| compound | symmetry | case | theory | remark | shortest Zr–O bond length at peak stress among bonds present in the unstrained crystal [Å] | length of the longest original Zr–O bond at the stress maximum [Å] |
|---|---|---|---|---|---|---|
| ZrO2 | P42/nmc | tetragonal structure, in tension along [110], other stresses relaxed | r²SCAN | past the first instability in r2SCAN | 2.29 | 3.22 |